Computed values

r2SCAN+rVV10 run on monoclinic P21/c HfO2 co-doped with Sc (3.12%) and P (3.12%) on the cation sublattice, relaxed lattice parameters and positions (zero stress), one Hf30ScPO64 SQS, no configurational averaging (remark: not checked against measurements) finished: bulk modulus (Voigt–Reuss–Hill average) = 213 GPa, G_H = 90 GPa
r2SCAN+rVV10 run on monoclinic P21/c HfO2 co-doped with Ba (6.25%) and W (6.25%) on the cation sublattice, relaxed lattice parameters and positions (zero stress), one Hf28Ba2W2O64 SQS, no configurational averaging (remark: not checked against measurements) finished: bulk modulus (Voigt–Reuss–Hill average) = 177 GPa, G_H = 71 GPa
r2SCAN+rVV10 run on monoclinic (P21/c) HfO2 with C on 1.56% of the anion sites and compensating vacancies on 1.56% of the O sites, stress-free, Hf32CO62 cell (remark: not checked against measurements) finished: bulk modulus (Voigt–Reuss–Hill average) = 209 GPa, G_H = 102 GPa
DFT (LDA) run on orthorhombic Pca2_1 ZrO2 with Y and Si on 12.5% and 6.25% of the cation sites and compensating V_O on 3.12% of the O sites, relaxed lattice parameters and positions (zero stress), one Zr26Y4Si2O62 SQS, no configurational averaging (remark: not checked against measurements; the polar phase is strongly distorted) finished: bulk modulus (Voigt–Reuss–Hill average) = 196 GPa, G_H = 79 GPa